Relaxed structures from a DFT study of interstitial H near the interface of amorphous SiO2 on β-Ga2O3(010)

They can include metastable forms and reference structures, such as a clean host or a free molecule. Learned potentials proposed many of the starting structures, and made any amorphous part.

A periodic cell (Ga64HO176Si40, charge -1), relaxed in r2SCAN:
281
Lattice="12.2476 0 0 -2.7362 11.2917 0 0 0 24.9266" pbc="T T T"
O 1.318 3.197 0.081
O 8.705 5.143 0.326
O 9.987 2.815 0.499
Ga 6.708 5.118 0.492
Ga 9.766 6.702 0.466
Ga 0.23 4.54 0.617
Ga 5.002 10.54 0.594
O 8.003 10.569 0.558
Ga 4.091 0.96 0.688
O 5.177 4.273 0.738
O 6.076 1.486 0.847
O 4.614 6.964 0.845
O 8.407 8.052 0.794
O 1.123 6.114 0.895
O 3.799 9.281 0.868
O 2.173 0.634 1.024
O 0.587 8.796 1.021
Ga -2.248 11.193 0.982
Ga 2.888 6.381 1.258
O -1.505 6.785 2.049
O -0.679 4.11 2.215
Ga 0.388 7.42 2.218
O -2.218 9.773 2.236
O 8.154 0.047 2.314
O -0.021 1.183 2.315
Ga 4.454 3.819 2.278
O 6.94 5.846 2.294
Ga 2.771 9.457 2.313
Ga 7.072 1.548 2.398
O 3.76 2.116 2.351
O 7.853 3.211 2.421
Ga 9.775 3.38 2.391
O 1.775 10.951 2.381
Ga 1.862 1.723 2.478
O 3.113 5.076 2.534
Ga 5.683 7.167 2.455
O 6.37 8.847 2.469
Ga 8.268 9.066 2.502
O 2.38 7.626 2.597
Ga 7.244 4.549 3.749
Ga 9.892 6.543 3.713
Ga -1.086 9.911 3.718
Ga 11.233 0.86 3.795
O 9.998 2.214 3.833
Ga 0.295 4.26 3.781
O 9.272 4.792 3.763
O 0.04 8.475 3.806
Ga 5.734 10.158 3.793
O 2.278 0.377 3.918
Ga 4.303 0.658 3.909
O 6.107 1.302 3.935
O 1.547 2.932 3.876
O 5.41 3.966 3.877
O 0.851 6.01 3.908
O 8.63 7.862 3.876
O 3.909 9.573 3.856
O 7.802 10.429 3.873
Ga 2.853 6.275 4.036
O 4.711 6.862 3.963
Ga 9.713 3.409 5.349
O -0.699 3.99 5.313
O -1.455 6.694 5.322
O -2.06 9.689 5.314
O 8.326 0.005 5.37
O -0.048 1.069 5.36
Ga 7.147 1.405 5.428
Ga 1.786 1.676 5.364
O 3.775 1.949 5.403
O 7.754 3.16 5.37
Ga 4.406 3.717 5.413
O 7.024 5.669 5.354
Ga 0.364 7.318 5.365
O 6.348 8.793 5.403
Ga 8.339 9.073 5.376
Ga 2.968 9.347 5.39
O 1.725 10.7 5.425
O 3.133 5.05 5.481
Ga 5.781 7.017 5.454
O 2.351 7.579 5.468
O 9.947 2.155 6.822
Ga 0.326 4.202 6.817
O 9.229 4.688 6.835
Ga 9.77 6.466 6.837
O 8.574 7.854 6.845
O 2.291 0.325 6.915
Ga 4.27 0.585 6.934
Ga 11.194 0.827 6.869
O 6.095 1.155 6.926
O 1.555 2.846 6.854
Ga 7.224 4.45 6.859
O 0.891 5.957 6.928
O 0.123 8.448 6.923
O 3.961 9.521 6.934
Ga -1.06 9.841 6.852
Ga 5.813 10.087 6.857
O 7.835 10.367 6.886
O 5.376 3.881 6.982
Ga 2.911 6.23 6.987
O 4.777 6.807 6.981
Ga 1.786 1.64 8.309
O 7.733 3.051 8.348
Ga 9.736 3.3 8.318
O -0.678 3.909 8.323
Ga 8.333 9.041 8.338
O 8.322 0.003 8.393
O -0.023 0.961 8.398
O 7.101 5.64 8.396
O -1.498 6.601 8.402
Ga 0.345 7.204 8.437
O 2.343 7.551 8.445
O 6.333 8.781 8.406
O -2.064 9.6 8.389
Ga 7.061 1.328 8.471
O 3.767 1.942 8.485
O 3.136 5.036 8.487
Ga 5.83 6.971 8.505
Ga 2.947 9.315 8.46
O 1.718 10.685 8.501
Ga 4.44 3.736 8.61
O 10.072 2.062 9.841
O 1.453 2.734 9.823
Ga 0.287 4.143 9.843
O 9.323 4.534 9.763
O 8.518 7.766 9.769
Ga 5.798 10.098 9.837
Ga 11.256 0.716 9.945
Ga 7.355 4.333 9.881
O 0.885 5.866 9.949
Ga 9.717 6.356 9.903
Ga -1.084 9.673 9.939
O 7.817 10.322 9.888
O 2.264 0.156 9.977
Ga 4.209 0.628 9.993
O 6.029 1.164 10.002
Ga 2.887 6.271 9.971
O 4.782 6.869 9.995
O -0.071 8.19 10.035
O 3.942 9.584 9.978
O 5.506 4.083 10.094
Ga 1.768 1.601 11.273
O 7.856 3.089 11.254
Ga 9.73 3.181 11.301
O 2.381 7.532 11.336
Ga 8.12 8.736 11.296
O 3.613 1.828 11.417
O -0.634 3.783 11.431
O 3.474 5.061 11.359
Ga 5.3 5.745 11.37
O 7.226 5.7 11.402
O 9.911 9.549 11.395
O 8.182 0.105 11.474
Ga 7.003 1.53 11.542
O 6.29 9.117 11.501
O 0.054 0.797 11.604
Ga 3.07 9.183 11.577
O 9.85 6.124 11.714
Ga 0.584 7.125 11.65
O 1.612 10.365 11.79
Ga 3.47 3.486 12.149
O 1.663 3.13 12.549
Si 8.408 6.226 12.485
Si -2.248 10.74 12.491
Si 5.564 10.155 12.564
O -0.034 8.473 12.733
Si 0.315 4.099 12.777
O 0.603 5.652 12.781
O 8.141 7.763 12.835
O 9.823 2.294 12.895
O -0.703 11.049 12.866
O 5.917 1.534 12.963
O 4.146 9.569 12.98
Si 0.551 9.931 12.976
O 5.061 6.309 13.117
O 4.635 3.776 13.677
O 9.052 10.415 13.712
O 8.475 5.29 13.797
O 6.447 10.623 13.81
O -0.366 3.435 14.079
Si 5.74 2.544 14.158
Si 10.537 2.546 14.3
Si 4.551 5.407 14.308
O 1.08 9.995 14.507
O 7.099 3.238 14.591
Si 7.797 10.859 14.653
O 3.013 5.518 14.838
O 10.801 1.11 15.025
Si 8.296 4.24 15.002
O 9.617 3.398 15.311
O 5.023 1.83 15.387
O 5.561 5.459 15.54
O 1.316 7.511 15.609
Si 1.28 9.133 15.86
O 7.713 9.919 15.943
Si 2.341 6.333 16.092
O 7.941 4.962 16.395
O 7.103 7.406 16.42
O 2.699 9.562 16.501
O 5.215 9.222 16.572
Si 6.652 5.89 16.65
O 3.614 7.101 16.756
Si 6.78 8.928 16.805
Si 4.636 2.032 16.926
O 0.172 9.519 16.979
O 3.13 1.477 17.058
O 1.624 5.309 17.152
Si 3.843 8.656 17.178
O 4.691 3.595 17.365
O 5.647 1.22 17.887
O 6.102 5.622 18.15
O 0.837 1.923 18.271
O 10.574 2.268 18.384
O 7.018 9.107 18.374
O 8.751 11.058 18.391
Si 2.347 1.421 18.468
O 8.025 2.081 18.508
Si 0.024 9.719 18.584
Si 5.258 4.357 18.699
Si 1.093 5.524 18.699
O -0.52 5.466 18.807
O 3.75 8.652 18.797
Si 11.748 1.291 18.886
O 1.632 7.006 19.019
O -1.103 8.677 19.049
O -0.459 11.198 18.978
Si 6.556 1.774 19.112
Si 9.297 2.75 19.245
Si 7.865 10.06 19.333
O 9.385 4.355 19.379
O 1.389 9.512 19.426
O 3.116 2.373 19.51
O 6.062 3.257 19.571
Si 2.407 8.272 19.636
O 4.082 4.851 19.678
O 1.599 4.471 19.834
Si 10.538 5.359 19.912
O 9.786 6.761 20.103
O 8.8 9.14 20.239
O 6.472 0.707 20.302
Si 3 3.792 20.297
Si 10.159 8.31 20.259
O 6.921 10.908 20.327
O 11.706 1.205 20.519
O 9.321 2.169 20.756
Si 10.223 0.893 21.193
O 2.727 7.933 21.163
O -1.055 4.979 21.354
O -1.4 8.66 21.673
Si 5.823 0.497 21.781
O 4.29 1.001 21.78
O 3.276 3.468 21.852
O 3.265 10.227 22.183
Si 2.889 8.704 22.576
O 10.179 0.602 22.729
Si 3.484 2.057 22.737
O 6.652 1.486 22.759
O -0.159 3 22.788
Si 11.101 4.276 22.797
O 1.956 1.509 22.909
O 9.547 3.8 22.99
Si -1.909 8.716 23.196
O 4.126 7.893 23.304
O 8.765 9.232 23.334
O 1.519 8.523 23.421
Si 0.837 2.213 23.804
O 10.338 7.252 23.811
O -0.913 9.692 24.025
O 6.429 6.455 24.114
O 4.107 2.235 24.181
O -0.861 5.046 24.191
Si 6.983 1.461 24.349
Si 5.292 7.557 24.348
H 3.877 11.168 24.324
O 7.469 3.128 24.442
O -0.074 1.029 24.479
Ga 10.316 1 24.481
Si 8.967 3.705 24.479
O 6.191 9.008 24.496
Si 0.686 9.471 24.499
O 1.482 10.834 24.472
Si 7.843 9.164 24.647
O 8.509 0.817 24.78

A periodic cell (Ga64HO176Si40, charge -1), relaxed in r2SCAN:
281
Lattice="12.2476 0 0 -2.7362 11.2917 0 0 0 24.9266" pbc="T T T"
O 1.157 3.01 0.076
Ga 6.202 4.957 0.268
O 9.774 2.621 0.354
Ga 0.266 4.532 0.501
Ga 9.913 6.718 0.634
Ga 4.048 0.922 0.668
O 6.117 1.183 0.741
O 4.461 4.585 0.747
O 7.837 10.384 0.656
O 9.301 4.994 0.755
O 4.552 7.18 0.803
O 8.441 7.933 0.846
O 1.258 6.01 0.906
O 2.158 0.589 1.011
O 0.586 8.703 0.97
Ga -2.251 11.15 0.971
O 4.08 9.658 1.05
Ga 3.063 6.042 1.208
Ga 5.75 10.247 1.161
O -0.658 4.114 2.113
O 6.715 5.672 2.057
O -1.364 6.872 2.187
O -2.174 9.739 2.215
O -0.043 1.124 2.282
Ga 7.132 1.452 2.302
O 3.775 2.038 2.324
Ga 9.729 3.539 2.272
Ga 0.559 7.389 2.251
Ga 2.898 9.444 2.348
O 7.809 3.156 2.405
Ga 4.291 3.779 2.386
Ga 5.681 7.155 2.353
O 6.407 8.861 2.436
O 1.725 10.823 2.416
Ga 1.819 1.681 2.458
O 2.505 7.596 2.535
Ga 8.337 9.066 2.521
O 8.466 0.181 2.587
O 2.975 4.995 2.748
O 10.045 2.342 3.75
Ga 0.314 4.296 3.689
Ga 7.209 4.516 3.665
O 9.22 4.849 3.724
Ga -1.016 9.899 3.701
Ga 11.178 0.912 3.76
O 1.516 2.91 3.825
Ga 9.929 6.564 3.759
O 0.164 8.528 3.834
O 2.279 0.382 3.907
Ga 4.317 0.621 3.885
O 6.136 1.244 3.859
O 5.384 3.923 3.862
O 0.848 6.059 3.912
O 4.762 6.883 3.905
O 8.606 7.845 3.887
O 3.987 9.605 3.937
O 7.853 10.42 3.91
Ga 2.873 6.352 4.05
Ga 5.799 10.193 4.011
O -0.686 4.062 5.246
O -0.066 1.082 5.322
Ga 1.772 1.687 5.334
O 7.75 3.183 5.334
Ga 9.722 3.453 5.285
O 6.998 5.667 5.28
O -2.018 9.683 5.299
Ga 7.13 1.439 5.385
O 3.773 1.97 5.375
Ga 4.387 3.742 5.428
O -1.445 6.751 5.36
Ga 5.794 7.042 5.417
Ga 0.383 7.359 5.377
O 6.362 8.833 5.415
Ga 8.383 9.102 5.393
Ga 2.982 9.389 5.433
O 1.733 10.727 5.442
O 8.366 0.081 5.493
O 3.159 5.106 5.504
O 2.384 7.619 5.483
Ga 11.194 0.865 6.845
O 9.972 2.213 6.782
O 1.543 2.88 6.81
Ga 0.324 4.251 6.761
Ga 7.232 4.479 6.813
O 9.228 4.725 6.796
O 2.287 0.362 6.902
Ga 4.268 0.633 6.924
O 6.094 1.197 6.903
O 0.903 6 6.924
Ga 9.771 6.499 6.86
O 8.566 7.882 6.858
O 0.152 8.49 6.941
Ga -1.041 9.871 6.851
Ga 5.825 10.126 6.941
O 7.854 10.395 6.902
O 5.385 3.91 6.974
Ga 2.93 6.274 6.995
O 4.802 6.858 6.957
O 3.973 9.567 6.977
Ga 1.776 1.691 8.277
O 7.743 3.088 8.318
Ga 9.746 3.341 8.284
O -0.67 3.958 8.282
O 8.33 0.054 8.441
O -0.023 0.996 8.377
O 7.111 5.675 8.36
O -1.493 6.641 8.416
Ga 0.355 7.236 8.442
O 6.339 8.827 8.427
Ga 8.347 9.082 8.353
O -2.051 9.631 8.388
Ga 7.059 1.373 8.452
O 3.76 1.987 8.463
O 3.149 5.078 8.487
Ga 5.844 7.009 8.486
O 2.356 7.59 8.453
Ga 2.944 9.358 8.49
O 1.717 10.731 8.5
Ga 4.447 3.777 8.601
O 9.329 4.572 9.738
O 10.086 2.108 9.818
O 1.449 2.773 9.798
Ga 0.285 4.185 9.81
Ga 7.366 4.367 9.849
O 8.523 7.804 9.779
Ga 11.26 0.756 9.929
O 0.893 5.903 9.937
Ga 9.72 6.391 9.913
Ga -1.075 9.71 9.943
Ga 5.795 10.145 9.878
O 7.823 10.361 9.9
O 2.266 0.192 9.975
Ga 4.204 0.681 9.973
O 6.025 1.213 9.987
Ga 2.893 6.314 9.97
O 4.794 6.908 9.977
O -0.061 8.227 10.041
O 3.938 9.627 10.007
O 5.518 4.122 10.077
O 7.859 3.121 11.227
Ga 1.764 1.642 11.251
Ga 9.733 3.22 11.281
O 3.486 5.101 11.346
Ga 5.315 5.778 11.345
O 2.385 7.567 11.342
Ga 8.126 8.776 11.308
O 3.61 1.869 11.398
O -0.631 3.823 11.406
O 7.237 5.733 11.377
O 9.917 9.586 11.396
O 8.167 0.144 11.494
Ga 6.991 1.573 11.535
O 6.297 9.167 11.528
O 0.056 0.838 11.592
Ga 3.062 9.221 11.604
O 9.851 6.133 11.72
Ga 0.586 7.17 11.652
O 1.608 10.397 11.818
Ga 3.466 3.524 12.13
O 1.661 3.17 12.528
Si 8.403 6.249 12.48
Si -2.253 10.784 12.488
Si 5.555 10.198 12.589
O -0.041 8.506 12.745
Si 0.313 4.139 12.755
O 0.602 5.69 12.768
O 8.149 7.786 12.834
O 9.819 2.345 12.884
O -0.712 11.085 12.88
O 5.911 1.565 12.964
O 4.144 9.597 13.005
Si 0.54 9.965 12.995
O 5.086 6.352 13.089
O 4.641 3.814 13.64
O 9.025 10.456 13.693
O 8.445 5.312 13.79
O 6.425 10.681 13.837
O -0.369 3.482 14.06
Si 5.728 2.579 14.155
Si 10.535 2.596 14.29
Si 4.552 5.444 14.264
O 1.059 10.03 14.53
O 7.096 3.249 14.602
Si 7.79 10.911 14.656
O 3.01 5.569 14.772
O 10.808 1.162 15.015
Si 8.282 4.269 15.003
O 9.615 3.444 15.307
O 4.976 1.899 15.385
O 5.544 5.452 15.508
O 1.308 7.537 15.596
Si 1.261 9.154 15.873
Si 2.348 6.36 16.045
O 7.708 9.975 15.951
O 7.05 7.444 16.305
O 7.917 5.002 16.39
O 2.681 9.582 16.518
Si 6.621 5.933 16.608
O 5.214 9.287 16.627
O 3.626 7.132 16.703
Si 6.781 8.951 16.783
Si 4.58 2.103 16.924
O 0.144 9.518 16.99
O 3.078 1.541 17.062
O 1.649 5.295 17.077
Si 3.837 8.676 17.178
O 4.637 3.664 17.37
O 5.578 1.283 17.894
O 6.051 5.711 18.109
O 7.104 9.019 18.347
O 0.824 1.92 18.357
O 8.001 2.04 18.44
O 10.552 2.128 18.361
O 8.844 10.965 18.445
Si 2.348 1.444 18.5
Si 1.086 5.51 18.613
Si 0 9.72 18.597
Si 5.241 4.434 18.683
O -0.524 5.411 18.701
O 3.727 8.625 18.795
Si 11.751 1.216 18.925
O 1.579 7.014 18.9
O -0.425 11.216 18.993
Si 6.531 1.843 19.08
O -1.142 8.7 19.078
Si 9.28 2.687 19.179
O 9.384 4.293 19.244
Si 7.9 9.977 19.344
O 1.365 9.488 19.426
O 3.131 2.404 19.528
O 6.118 3.356 19.506
Si 2.366 8.232 19.596
O 4.095 4.883 19.721
O 1.606 4.499 19.775
Si 10.547 5.264 19.816
O 9.83 6.678 20.075
O 6.449 0.851 20.329
Si 2.987 3.83 20.304
Si 10.153 8.233 20.281
O 8.775 9.046 20.308
O 6.895 10.855 20.254
O 11.65 1.147 20.555
O 9.271 2.144 20.711
O 2.646 7.8 21.11
Si 10.138 0.842 21.157
O -1.058 4.748 21.212
Si 5.742 0.511 21.746
O -1.397 8.52 21.705
O 4.248 1.109 21.791
O 3.173 3.515 21.878
O 3.027 10.187 21.881
Si 2.785 8.693 22.454
O 9.974 0.5 22.678
Si 11.079 4.219 22.733
Si 3.384 2.1 22.762
O -0.464 2.752 22.841
O 6.619 1.223 22.927
O 1.86 1.498 22.868
O 9.486 4.068 23.081
O 4.059 8.026 23.233
Si -1.864 8.631 23.236
O 1.455 8.514 23.347
O 8.819 9.171 23.379
Si 0.672 2.06 23.783
O -0.491 5.082 23.889
O 6.098 6.271 23.902
O 10.389 7.201 23.927
O -0.909 9.679 24.016
H 3.793 10.399 24.02
O 3.99 2.246 24.22
Si 5.202 7.548 24.234
Si 6.828 0.462 24.345
O 12.046 0.801 24.43
Ga 10.145 0.987 24.386
O 6.28 8.803 24.422
O 7.311 3.702 24.539
Si 0.682 9.426 24.485
O 1.477 10.799 24.458
Si 8.893 3.852 24.561
Si 7.882 9.004 24.657
O 8.411 0.392 24.831

A periodic cell (Ga64HO176Si40, charge -1), relaxed in r2SCAN:
281
Lattice="12.2476 0 0 -2.7362 11.2917 0 0 0 24.9266" pbc="T T T"
H 5.873 8.477 0.039
O 1.278 3.13 0.199
Ga 9.848 6.673 0.418
O 7.544 10.431 0.44
O 9.876 2.711 0.479
O 8.885 5.104 0.527
Ga 6.153 5.398 0.543
Ga 0.231 4.549 0.648
Ga 4.112 0.779 0.665
O 6.103 1.268 0.824
O 5.266 3.921 0.828
O 8.45 8.055 0.778
O 0.453 8.706 0.78
O 1.135 6.098 0.931
O 4.637 6.708 0.899
O 4.056 9.521 0.876
Ga -2.16 11.104 0.929
O 2.213 0.564 0.973
Ga 5.609 10.365 1.007
Ga 2.901 6.362 1.239
O -1.467 6.836 2.035
O -0.731 4.123 2.202
Ga 0.413 7.494 2.16
O -2.255 9.752 2.222
O 0.011 1.095 2.304
Ga 4.368 3.773 2.342
O 6.821 5.942 2.28
Ga 2.947 9.527 2.274
O 1.747 10.875 2.348
Ga 7.068 1.548 2.395
Ga 1.837 1.714 2.419
O 3.736 2.044 2.385
O 7.801 3.22 2.436
Ga 9.704 3.45 2.369
Ga 5.54 7.285 2.425
O 6.336 8.955 2.427
O 8.37 0.221 2.497
O 2.406 7.716 2.504
Ga 8.26 9.01 2.487
O 3.054 5.051 2.569
Ga 7.181 4.619 3.687
O 9.218 4.84 3.742
Ga 9.899 6.566 3.674
Ga -1.117 9.928 3.715
Ga 11.22 0.894 3.769
O 10.019 2.278 3.811
O 1.499 2.931 3.827
Ga 0.275 4.292 3.757
O 0.035 8.514 3.759
O 2.257 0.379 3.898
Ga 4.262 0.656 3.857
O 6.082 1.276 3.91
O 5.371 3.978 3.903
O 0.853 6.046 3.895
O 8.595 7.855 3.878
O 3.97 9.653 3.874
Ga 5.798 10.239 3.941
O 7.822 10.432 3.89
Ga 2.827 6.293 4.027
O 4.654 6.945 3.982
O -0.07 1.087 5.346
Ga 1.756 1.707 5.33
Ga 9.687 3.445 5.327
O -0.723 4.049 5.293
O 6.98 5.703 5.331
O -1.472 6.74 5.296
Ga 0.348 7.361 5.335
O -2.071 9.699 5.313
Ga 7.105 1.453 5.418
O 3.741 1.974 5.394
O 7.729 3.191 5.367
Ga 4.371 3.743 5.437
O 2.328 7.625 5.439
O 6.329 8.84 5.401
Ga 8.337 9.099 5.379
Ga 2.958 9.384 5.371
O 1.705 10.724 5.393
O 8.331 0.085 5.458
O 3.109 5.087 5.493
Ga 5.75 7.054 5.451
O 9.939 2.205 6.812
O 1.519 2.884 6.822
Ga 0.298 4.248 6.799
Ga 7.201 4.489 6.836
O 9.204 4.731 6.815
Ga 9.755 6.505 6.816
O 8.547 7.886 6.844
O 2.263 0.361 6.903
Ga 4.236 0.618 6.894
Ga 11.168 0.863 6.854
O 6.054 1.197 6.914
O 0.87 6.002 6.919
O 0.105 8.485 6.904
O 3.931 9.562 6.931
Ga -1.078 9.877 6.855
Ga 5.786 10.125 6.906
O 7.815 10.398 6.895
O 5.352 3.919 6.993
Ga 2.884 6.273 6.987
O 4.75 6.853 6.983
Ga 1.747 1.694 8.282
O 7.711 3.092 8.334
Ga 9.714 3.343 8.305
O -0.701 3.955 8.31
Ga 8.31 9.081 8.339
O 8.281 0.046 8.415
O -0.049 0.997 8.384
O 7.074 5.68 8.383
O -1.526 6.646 8.39
Ga 0.319 7.244 8.424
O 2.315 7.591 8.441
O 6.296 8.822 8.413
O -2.085 9.636 8.389
Ga 7.026 1.378 8.457
O 3.725 1.998 8.469
O 3.106 5.08 8.49
Ga 5.799 7.006 8.51
Ga 2.909 9.359 8.457
O 1.685 10.736 8.478
Ga 4.412 3.786 8.616
O 10.048 2.106 9.832
O 1.422 2.77 9.811
Ga 0.256 4.179 9.837
O 9.298 4.577 9.75
O 8.482 7.804 9.765
Ga 4.166 0.713 9.94
Ga 11.226 0.754 9.93
Ga 7.332 4.378 9.866
O 0.85 5.902 9.947
Ga 9.688 6.399 9.892
Ga -1.104 9.711 9.942
Ga 5.747 10.14 9.853
O 7.78 10.362 9.884
O 2.245 0.193 9.978
O 5.987 1.218 9.985
Ga 2.857 6.305 9.978
O 4.753 6.901 10.004
O -0.088 8.232 10.022
O 3.886 9.619 9.988
O 5.486 4.123 10.092
O 7.828 3.13 11.235
Ga 1.743 1.638 11.26
Ga 9.701 3.219 11.295
O 2.344 7.552 11.345
Ga 8.083 8.783 11.289
O 3.588 1.867 11.413
O -0.663 3.812 11.428
O 3.448 5.077 11.358
O 7.197 5.738 11.401
Ga 5.27 5.768 11.377
O 9.873 9.593 11.381
O 8.12 0.143 11.452
Ga 6.959 1.582 11.526
O 6.253 9.167 11.508
O 0.025 0.843 11.585
Ga 0.543 7.146 11.644
Ga 3.009 9.213 11.594
O 9.818 6.161 11.706
O 1.558 10.358 11.883
Ga 3.439 3.514 12.178
Si 8.378 6.27 12.48
Si -2.299 10.785 12.477
O 1.629 3.15 12.553
Si 5.505 10.205 12.556
O -0.126 8.465 12.727
Si 0.284 4.123 12.777
O 0.58 5.673 12.779
O 8.109 7.807 12.826
O 9.773 2.358 12.905
O -0.762 11.064 12.883
O 5.908 1.584 12.971
O 4.105 9.594 12.982
Si 0.463 9.914 13.019
O 5.027 6.313 13.13
O 4.602 3.791 13.719
O 8.966 10.475 13.674
O 8.444 5.353 13.806
O 6.365 10.735 13.79
O -0.403 3.471 14.083
Si 5.727 2.575 14.18
Si 10.488 2.603 14.312
Si 4.512 5.431 14.335
O 7.061 3.314 14.619
O 0.894 9.947 14.583
Si 7.723 10.922 14.625
O 2.955 5.491 14.825
O 10.742 1.161 15.035
Si 8.258 4.317 15.022
O 9.579 3.468 15.326
O 5.052 1.82 15.411
O 5.51 5.562 15.577
O 1.195 7.438 15.599
Si 1.125 9.05 15.905
O 7.605 9.926 15.869
Si 2.233 6.269 16.075
O 5.04 9.109 16.323
O 7.895 5.05 16.409
O 2.544 9.507 16.526
O 7.059 7.484 16.639
Si 6.596 5.952 16.714
Si 6.593 9.019 16.736
O 3.48 7.04 16.764
Si 4.669 1.983 16.956
O 3.197 1.342 17.091
O 1.529 5.231 17.129
Si 3.734 8.603 17.116
O 0.045 9.356 17.074
O 4.657 3.551 17.396
O 5.719 1.215 17.913
O 0.88 1.821 18.248
O 6.018 5.617 18.189
O 6.566 9.558 18.24
O 8.747 11.02 18.413
Si 2.383 1.306 18.483
O 10.626 2.251 18.463
O 8.078 2.027 18.631
Si 5.213 4.327 18.729
Si 1.066 5.441 18.698
O 3.736 8.616 18.741
Si -0.022 9.594 18.683
Si 11.794 1.239 18.915
O -0.545 5.468 18.851
O 1.682 6.885 19.039
O -0.45 11.101 19.036
Si 6.576 1.777 19.171
O -1.143 8.596 19.235
Si 7.726 10.038 19.222
Si 9.353 2.707 19.346
O 3.139 2.272 19.522
O 9.409 4.311 19.486
O 1.371 9.376 19.476
O 6.089 3.271 19.578
Si 2.441 8.171 19.633
O 4.038 4.76 19.741
O 8.495 8.715 19.675
O 1.555 4.334 19.789
Si 10.574 5.31 20.008
Si 2.949 3.681 20.312
Si 9.911 8.26 20.251
O 6.423 0.767 20.399
O 9.827 6.673 20.373
O 7.05 10.812 20.455
O 11.804 1.156 20.55
O 9.417 2.104 20.848
O 2.832 7.802 21.142
Si 10.341 0.831 21.253
O -0.934 4.87 21.384
O -2.11 8.994 21.665
Si 5.721 0.401 21.82
O 4.176 0.872 21.818
O 3.153 3.331 21.877
O 3.274 10.134 22.068
Si 3.318 8.581 22.478
O 10.274 0.531 22.784
Si 3.369 1.929 22.78
O 4.832 8.065 22.76
O -0.249 2.947 22.944
Si 11.105 4.288 22.863
O 6.485 1.245 22.954
O 1.834 1.403 23.022
O 9.524 3.939 23.051
O 7.448 8.647 23.236
Si -1.588 8.777 23.165
O -0.053 9.164 23.199
O 10.205 7.349 23.716
Si 6.105 7.776 23.695
O 2.329 8.237 23.723
Si 0.745 2.143 23.938
O 6.544 6.25 23.92
O 4.031 2.101 24.207
O -0.79 5.146 24.192
O 9.744 9.798 24.173
Si 1.127 9.212 24.343
Si 6.992 1.562 24.415
O 7.476 3.113 24.386
O 1.709 10.681 24.438
Ga 10.16 0.992 24.503
Si 8.928 3.776 24.535
Si 8.249 9.185 24.522
O 8.308 0.598 24.711
O -0.215 1.025 24.655
